DFT results

Q: What does r²SCAN+rVV10 give for WF6 on clean MgO(100) (associative (non-dissociative) adsorption at 0.71 nm⁻²) (remark: a bond of the surface opens)?
A: The d_min(F_ads-Mg_surf) is 2.06 Å, the d_min(W_ads-O_surf) is 1.94 Å and the largest change in d(W–F) from the free to the adsorbed molecule is 0.094 Å.